{"formula": "gallium zinc oxide (amorphous, 1 Ga per 1 Zn)", "case": "O atom (bonded to 2 Ga and 1 Zn at 1.83 to 2.04 Å), sample 7, generated by quenching, no defect introduced", "xc": "r²SCAN", "remark": "such values missed their lab check; a learned potential made the glass", "¹⁷O NMR quadrupolar coupling parameter C_Q [MHz]": 4.47, "asymmetry parameter of the nuclear quadrupole interaction": 0.46}
{"formula": "amorphous In-Ga oxide (In:Ga = 1:2)", "case": "O atom (bonded to 3 Ga; 2.96 Å from the defect) at an O vacancy (charge 0; the missing O was bonded to 1 In and 2 Ga; nearest metals Ga at 1.5 Å, In at 1.9 Å, Ga at 2.4 Å, In at 3.2 Å and Ga at 3.6 Å)", "xc": "LAK on r2SCAN geometries", "remark": "such values missed their lab check; a learned potential made the glass", "¹⁷O NMR quadrupolar coupling parameter C_Q [MHz]": 4.26}
{"formula": "indium gallium oxide (amorphous, 1 In per 5 Ga)", "case": "O atom (bonded to 3 Ga at 1.88 to 1.90 Å) (the higher in coupling of 2 such), sample 7, generated by quenching, no defect introduced", "xc": "HSE06 on r2SCAN geometries", "remark": "such values missed their lab check; a learned potential made the glass", "¹⁷O NMR quadrupolar coupling parameter C_Q [MHz]": 6.71}
{"formula": "non-crystalline In–Ga–Zn oxide with [In]:[Ga]:[Zn] = 1:2:1", "case": "O atom (bonded to 3 Ga; 3.22 Å from the defect) at interstitial H (charge -1; as H on metal; nearest metals Ga at 1.6 Å, Ga at 2.7 Å, Ga at 2.9 Å, Zn at 3.2 Å and Zn at 3.4 Å)", "xc": "HSE06 on r2SCAN geometries", "remark": "such values missed their lab check; a learned potential made the glass; usually not the lowest form at this charge", "¹⁷O NMR quadrupolar coupling parameter C_Q [MHz]": 6.03}
{"formula": "low-density amorphous InGaZnO₄ (4.75 g/cm³)", "case": "O atom (of a hydroxyl; neighbours Zn at 1.98 Å (which has 4 O), Zn at 2.10 Å (3 O), In at 2.54 Å (6 O); H at 0.966 Å; 0.97 Å from the defect) at interstitial H (charge -1; as a hydroxyl; nearest metals Zn at 2.6 Å, Zn at 2.7 Å, In at 3.0 Å, Ga at 3.5 Å and In at 3.8 Å)", "xc": "LAK on r2SCAN geometries", "remark": "such values missed their lab check; a learned potential made the glass; the structure isn't a minimum in HSE06; metals trap two of the electrons, and in HSE06 such forms are almost never as stable as charge +1; includes a lasting rearrangement of the glass", "¹⁷O NMR quadrupolar coupling parameter C_Q [MHz]": -6.61, "asymmetry parameter of the nuclear quadrupole interaction": 0.26}
{"formula": "non-crystalline In–Ga–Zn oxide with [In]:[Ga]:[Zn] = 1:4:1", "case": "O atom (bonded to 1 In and 2 Ga; 3.23 Å from the defect) at an O vacancy (charge +2; the missing O was bonded to 2 Ga and 1 Zn; nearest metals Ga at 2.2 Å, Zn at 2.5 Å, Ga at 2.9 Å, Ga at 3.0 Å and Ga at 3.2 Å)", "xc": "HSE06 on r2SCAN geometries", "remark": "such values missed their lab check; a learned potential made the glass; includes a lasting rearrangement of the glass; the sign means little, as η is near 1", "¹⁷O NMR quadrupolar coupling parameter C_Q [MHz]": 3.53}
{"formula": "indium gallium oxide (amorphous, 3 In per 1 Ga)", "case": "O atom (bonded to 2 In and 1 Ga; to 1 In and 2 Ga without the defect; 2.52 Å from the defect) at interstitial H (charge -1; as H on metal; nearest metals Ga at 1.6 Å, In at 2.3 Å, In at 3.0 Å, Ga at 3.4 Å and In at 3.5 Å)", "xc": "LAK on r2SCAN geometries", "remark": "such values missed their lab check; a learned potential made the glass; usually not the lowest form at this charge; includes a lasting rearrangement of the glass", "¹⁷O NMR quadrupolar coupling parameter C_Q [MHz]": 4.76}
{"formula": "indium zinc oxide (amorphous, 5 In per 1 Zn)", "case": "O atom (bonded to 3 In and 1 Zn; 3.16 Å from the defect) at interstitial H (charge +1; as a hydroxyl; nearest metals In at 2.5 Å, In at 2.6 Å, In at 2.7 Å, In at 2.8 Å and In at 3.2 Å)", "xc": "HSE06 on r2SCAN geometries", "remark": "such values missed their lab check; a learned potential made the glass", "¹⁷O NMR quadrupolar coupling parameter C_Q [MHz]": -2.33}
{"formula": "In₂O₃ in the amorphous state", "case": "O atom (bonded to 4 In; 2.78 Å from the defect) at an O vacancy holding one H (charge -1; as H on metal; the missing O was bonded to 4 In; nearest metals In at 1.9 Å, In at 2.2 Å, In at 2.4 Å, In at 2.4 Å and In at 3.4 Å)", "xc": "r²SCAN", "remark": "such values missed their lab check; a learned potential made the glass; it may ionize in a larger cell; metals trap two of the electrons, and in HSE06 such forms are almost never as stable as charge +1; includes a lasting rearrangement of the glass", "¹⁷O NMR quadrupolar coupling parameter C_Q [MHz]": 4.44, "asymmetry parameter of the nuclear quadrupole interaction": 0.23}
{"formula": "indium gallium oxide (amorphous, 2 In per 1 Ga)", "case": "O atom (bonded to 2 In and 1 Ga at 1.86 to 2.17 Å), sample 6, generated by quenching, no defect introduced", "xc": "HSE06 on r2SCAN geometries", "remark": "such values missed their lab check; a learned potential made the glass", "¹⁷O NMR quadrupolar coupling parameter C_Q [MHz]": 4.79}
{"formula": "non-crystalline In–Ga–Zn oxide with [In]:[Ga]:[Zn] = 1:3:6", "case": "O atom (bonded to 1 In and 3 Zn; 3.41 Å from the defect) at interstitial H (charge +1; as a hydroxyl; nearest metals Zn at 2.4 Å, Zn at 2.4 Å, Zn at 2.5 Å, In at 2.8 Å and Ga at 2.8 Å)", "xc": "LAK on r2SCAN geometries", "remark": "such values missed their lab check; a learned potential made the glass; includes a lasting rearrangement of the glass", "¹⁷O NMR quadrupolar coupling parameter C_Q [MHz]": -3.31}
{"formula": "amorphous Ga2O3", "case": "O atom (bonded to 2 Ga; 2.70 Å from the defect) at an O vacancy (charge 0; the missing O was bonded to 3 Ga; nearest metals Ga at 1.6 Å, Ga at 1.6 Å, Ga at 2.7 Å, Ga at 3.1 Å and Ga at 3.6 Å)", "xc": "HSE06 on r2SCAN geometries", "remark": "such values missed their lab check; a learned potential made the glass", "¹⁷O NMR quadrupolar coupling parameter C_Q [MHz]": -5.69}
{"formula": "gallium zinc oxide (amorphous, 2 Ga per 1 Zn)", "case": "O atom (bonded to 2 Ga and 1 Zn at 1.82 to 2.20 Å), sample 3, generated by quenching, no defect introduced", "xc": "HSE06 on r2SCAN geometries", "remark": "such values missed their lab check; a learned potential made the glass", "¹⁷O NMR quadrupolar coupling parameter C_Q [MHz]": 4.59}
{"formula": "amorphous In-Ga-Zn oxide (In:Ga:Zn = 2:3:1)", "case": "O atom (bonded to 2 In and 1 Ga; to 2 In, 1 Ga and 1 Zn without the defect; 2.87 Å from the defect) at interstitial H (charge -1; as a hydroxyl; nearest metals Ga at 2.5 Å, In at 2.7 Å, In at 2.8 Å, In at 3.0 Å and Ga at 3.0 Å)", "xc": "r²SCAN", "remark": "such values missed their lab check; a learned potential made the glass; it may ionize in a larger cell; metals trap two of the electrons, and in HSE06 such forms are almost never as stable as charge +1", "¹⁷O NMR quadrupolar coupling parameter C_Q [MHz]": 5.78, "asymmetry parameter of the nuclear quadrupole interaction": 0.70}
{"formula": "amorphous In-Ga-Zn oxide (In:Ga:Zn = 4:1:1)", "case": "O atom (bonded to 3 In and 1 Ga at 1.89 to 2.34 Å), defect-free, quenched sample 6", "xc": "HSE06 on r2SCAN geometries", "remark": "such values missed their lab check; a learned potential made the glass", "¹⁷O NMR quadrupolar coupling parameter C_Q [MHz]": -2.42}
{"formula": "amorphous In-Zn oxide (In:Zn = 1:2)", "case": "O atom (bonded to 4 Zn; 3.11 Å from the defect) at interstitial H (charge -1; as H on metal; nearest metals Zn at 1.6 Å, In at 2.2 Å, Zn at 2.4 Å, Zn at 3.1 Å and In at 3.3 Å)", "xc": "LAK on r2SCAN geometries", "remark": "such values missed their lab check; a learned potential made the glass; usually not the lowest form at this charge", "¹⁷O NMR quadrupolar coupling parameter C_Q [MHz]": 2.59}
{"formula": "indium zinc oxide (amorphous, 2 In per 1 Zn)", "case": "O atom (bonded to 4 In; 3.21 Å from the defect) at two interstitial H from a split H2 (charge 0; as one H on metal and a hydroxyl; the metals nearest to either H are Zn at 1.7 Å, In at 2.1 Å, In at 2.6 Å, In at 2.8 Å and In at 2.9 Å)", "xc": "LAK on r2SCAN geometries", "remark": "such values missed their lab check; a learned potential made the glass; the sign means little, as η is near 1", "¹⁷O NMR quadrupolar coupling parameter C_Q [MHz]": -1.64}
{"formula": "non-crystalline In–Ga–Zn oxide with [In]:[Ga]:[Zn] = 3:2:1", "case": "O atom (bonded to 3 In and 1 Ga at 1.89 to 2.50 Å), sample 6, generated by quenching, no defect introduced", "xc": "HSE06 on r2SCAN geometries", "remark": "such values missed their lab check; a learned potential made the glass; the sign means little, as η is near 1", "¹⁷O NMR quadrupolar coupling parameter C_Q [MHz]": 3.04}
{"formula": "gallium zinc oxide (amorphous, 5 Ga per 1 Zn)", "case": "O atom (bonded to 2 Ga; to 3 Ga without the defect; 3.76 Å from the defect) at interstitial H (charge -1; as a hydroxyl; nearest metals Ga at 2.4 Å, Ga at 2.5 Å, Ga at 2.8 Å, Ga at 3.0 Å and Ga at 3.2 Å)", "xc": "LAK on r2SCAN geometries", "remark": "such values missed their lab check; a learned potential made the glass; metals trap two of the electrons; includes a lasting rearrangement of the glass", "¹⁷O NMR quadrupolar coupling parameter C_Q [MHz]": -5.63}
{"formula": "amorphous Ga-Zn oxide (Ga:Zn = 1:2)", "case": "O atom (bonded to 1 Ga and 3 Zn; 3.27 Å from the defect) at interstitial H (charge -1; as a hydroxyl; nearest metals Zn at 2.2 Å, Zn at 2.4 Å, Zn at 2.5 Å, Zn at 2.6 Å and Zn at 2.7 Å)", "xc": "HSE06 on r2SCAN geometries", "remark": "such values missed their lab check; a learned potential made the glass; metals trap two of the electrons, and in HSE06 such forms are almost never as stable as charge +1; includes a lasting rearrangement of the glass", "¹⁷O NMR quadrupolar coupling parameter C_Q [MHz]": -2.41}
{"formula": "non-crystalline In–Ga–Zn oxide with [In]:[Ga]:[Zn] = 5:1:6", "case": "O atom (bonded to 3 In and 1 Zn at 2.08 to 2.40 Å), sample 7, generated by quenching, no defect introduced", "xc": "HSE06 on r2SCAN geometries", "remark": "such values missed their lab check; a learned potential made the glass", "¹⁷O NMR quadrupolar coupling parameter C_Q [MHz]": 3.84}
{"formula": "non-crystalline In–Ga–Zn oxide with [In]:[Ga]:[Zn] = 1:1:2", "case": "O atom (bonded to 1 In, 1 Ga and 2 Zn; 2.74 Å from the defect) at an O vacancy holding two H (charge 0; as two H on metals; the missing O was bonded to 2 In and 2 Zn; nearest metals Zn at 1.8 Å, In at 2.2 Å, In at 2.4 Å, Zn at 2.6 Å and Ga at 3.3 Å)", "xc": "LAK on r2SCAN geometries", "remark": "such values missed their lab check; a learned potential made the glass", "¹⁷O NMR quadrupolar coupling parameter C_Q [MHz]": -1.31}
{"formula": "amorphous In-Zn oxide (In:Zn = 1:5)", "case": "O atom (bonded to 4 Zn at 1.92 to 2.00 Å), defect-free, quenched sample 5", "xc": "r²SCAN", "remark": "such values missed their lab check; a learned potential made the glass", "¹⁷O NMR quadrupolar coupling parameter C_Q [MHz]": -1.57, "asymmetry parameter of the nuclear quadrupole interaction": 0.77}